DFT results

Q: What does revPBE+D3(BJ) give for Sn2S2SeTe (#156)?
A: The D(E) averaged from about 0.4 eV below to about 0.4 eV above E_F is 0.245 states/eV per atom.

Q: What does PBEsol give for the point defect Se_As in Ga3AsSb2 (#119) (substitution level 1/5)?
A: The substitution energy E_sub is 0.05 eV.